Simulation summary

Mg3CdZn2O6 (#8), -1.2% biaxial strain in the (001) plane | DFT-PBEsol | distance from Mg to its farthest first-shell neighbor 1.992 Å | ε⊥ (normal to the (001) plane) 1.345 %
Mg6O5S (P2/m), -2.25% uniaxial strain along [010] | DFT-PBEsol | distance from Mg to its farthest first-shell neighbor 2.367 Å | average lateral strain 0.566 %
Rb2Mg8YLuSb8 (C2/m), +1% biaxial strain in the (001) plane | DFT-PBEsol | distance from Mg to its farthest first-shell neighbor 3.340 Å | ε⊥ (normal to the (001) plane) -0.718 %
YbMg2SbBi (#156), -2.25% uniaxial strain along [0001], other dimensions held | DFT-PBE (remark: doubtful) | distance from Mg to its farthest first-shell neighbor 3.355 Å
MgPb2S2Se (#71) | DFT-PBE | distance from Mg to its farthest first-shell neighbor 2.944 Å
ordered Mg0.8Cd0.2O (#71), at 8 GPa | DFT-PBEsol | distance from Mg to its farthest first-shell neighbor 2.176 Å | volumetric strain -4.554 %
MgSc6HfO12 (#5), -1% biaxial strain in the (001) plane | DFT-PBE | distance from Mg to its farthest first-shell neighbor 2.377 Å | ε⊥ (normal to the (001) plane) 1.384 %
MgHg3Ge2Se8 (#5), -0.8% biaxial strain in the (001) plane | DFT-PBE | distance from Mg to its farthest first-shell neighbor 2.618 Å | ε⊥ (normal to the (001) plane) 0.353 %
MgZn2O3 (#44), +1.6% biaxial strain in the (001) plane | DFT-PBEsol | distance from Mg to its farthest first-shell neighbor 1.975 Å
Mg2GeSiO6 (Cc), +2.4% biaxial strain in the (010) plane | DFT-PBEsol | distance from Mg to its farthest first-shell neighbor 2.512 Å | ε⊥ (normal to the (010) plane) -1.860 %
MgZn3O4 (Cm), -1% uniaxial strain along [001] | DFT-PBEsol | distance from Mg to its farthest first-shell neighbor 1.976 Å | average lateral strain 0.362 %
Mg2Zn3O5 (Imm2), -1.5% biaxial strain in the (001) plane | DFT-PBEsol | distance from Mg to its farthest first-shell neighbor 1.966 Å | ε⊥ (normal to the (001) plane) 2.285 %